First-principles data

We ran HSE06 hybrid DFT on H at an interstitial site in amorphous Ga-Zn oxide (Ga:Zn = 1:1 at. ratio) (mean of 11 sites, metal coordination of the hydroxyl O: 1 Ga + 1 Zn) (remark: a learned potential made the glass; not checked against measurements) and found that its lowest single-hop barrier (charge +1, the proton moves to another O) is 0.77 eV. We ran r2SCAN meta-GGA on cleavage through a sheet of interstitial H in the (10-10) plane of AlN [P63mc] (wurtzite structure, 6.47 H per nm² or 1 per primitive cell of the plane, neutral cell, cut between atomic planes 1.79 Å apart, with Al and N outermost on both sides) and found that its traction (at a rigid opening of 0.25 Å) is 33.2 GPa, its traction (at a rigid opening of 0.45 Å) is 38.1 GPa, its traction (at a rigid opening of 0.65 Å) is 35.4 GPa, its traction (at a rigid opening of 0.9 Å) is 28.5 GPa, its traction (at a rigid opening of 1.4 Å) is 14.8 GPa and its traction (at a rigid opening of 2.2 Å) is 4.37 GPa. When the bimolecular surface reaction of MoBr4 and BH2 adsorbates to MoBr3 and BH2Br adsorbates on the (110) face of molybdenum is calculated with RPBE//rev-vdW-DF2 (remark: only an estimate, as no saddle converged; a reactant or product has no intact minimum; further bonds break past the saddle), the activation barrier from the separately adsorbed reactants is 0.63 eV. We ran PBEsol on HSE06 geometries on Zr in an interstitial position (Zr_i) in diamond cubic Si [#227] (charge +2, spin 1, about C3v symmetry, nucleus: Si with 4 Si at 2.35 to 2.36 Å, 5.97 Å from the atom with the most spin, mean of 3 alike) (remark: the isotropic part lacks core polarization) and found that its isotropic ²⁹Si hyperfine coupling a is -6.90 MHz and its axial ²⁹Si hyperfine coupling b (A∥ = a + 2b) is -0.36 MHz. When an isolated neutral Mn–Sn atom pair (lowest electronic state found, relative to the separated-atom limit) is calculated with scalar-relativistic CCSD(T) (remark: not checked against measurements; less sure, as one determinant describes the pair poorly), the interaction energy (0.9 Å apart) is 245.5 eV and the interaction energy (1.2 Å apart) is 71.28 eV. When an N atom (bonded to H and 2 Si, and to Ga of the surface; donating an H bond to O) of intact adsorbed SiMe3(NHSiMe3) on clean a-InGaZnO4 slab (adsorbed at a surface density of 0.86 × 10¹⁴ per cm²) is calculated with PBEsol ΔSCF on r²SCAN+rVV10 geometries (remark: its lab check passed, but had no case like this; one small patch, and a learned potential made the glass; a bond of the surface opens), the core-level N 1s binding energy (from the vacuum level of the adsorbate-free surface, calibrated to one measured line) is 404.57 eV. We ran CCSD(T)//ωB97X-D3(BJ) on the gas-phase dissociative electron attachment e⁻ + SeH(NHMe) → SeH + NHMe⁻ (remark: not checked against measurements) and found that its thermochemical threshold energy at 0 K is 1.76 eV. When Si-site Se (Se_Si) in zinc-blende Si0.5Ge0.5 (ordered-alloy cell, N↑ − N↓ equivalent to 1 μB with defect charge +1 and 0 μB with defect charge 0) is calculated with DD-r²SCAN, the mass-weighted displacement ΔQ between the charge states (+1/0) is 0.53 amu^½ Å and the largest displacement of an atom between the charge states (+1/0) is 0.01 Å. When the aqueous cleavage of the B-N bond of B(OH)2-NHBH2 (a cluster model of boron nitride) by acid hydrolysis with H3O⁺ (3 added explicit waters, c(etchant) = 1 mol/L, along the associative path) is calculated with ωB97M-V/SMD//B3LYP-D4 (remark: this method missed its lab check; probably too high, as the hydronium must stay beside the bond), the gas-phase electronic part of the Gibbs energy barrier at 25 °C is 42.2 kJ/mol, the continuum solvation part of the Gibbs energy barrier at 25 °C is -0.2 kJ/mol, the zero-point part of the Gibbs energy barrier at 25 °C is 3.9 kJ/mol, the thermal enthalpy part of the Gibbs energy barrier at 25 °C is -5.1 kJ/mol and the entropic (-TΔS) part of the Gibbs energy barrier at 25 °C is 62.7 kJ/mol. When the complexation equilibrium [Co(H2O)6]²⁺ + HO2⁻ ⇌ [Co(HO2)(H2O)5]⁺ + H2O in water (ligand, in any protonation state: peroxide) is calculated with ωB97M-V/SMD//B3LYP-D4 with 12 explicit outer waters (remark: this method missed its lab check; the method's mean absolute error on like measurements is 1.8 log units), the log10 of the binding constant at 25 °C is 5.6 and the standard Gibbs energy of reaction at 25 °C is -32.2 kJ/mol. We ran PBE0-D3(BJ)//ωB97X-D3(BJ) on gas-phase RuO2H2 fragmenting into RuO2H and atomic hydrogen (remark: not checked against measurements) and found that its bond dissociation energy at 0 K is 2.89 eV. We ran scalar-relativistic PBE0 on an isolated pair of neutral Mg and Sb atoms (lowest electronic state found, head-on collision, by centre-of-mass energy) (remark: not checked against measurements) and found that its distance of closest approach (at 1000 eV) is 0.527 Å.